Computed values

silicon-I; DFT (LDA); energy relative to the lonsdaleite structure: -9.65 meV/atom
germanium-I; DFT (r2SCAN) (remark: doubtful: it includes the strain energy of another functional's geometry); energy relative to the lonsdaleite structure: -18.61 meV/atom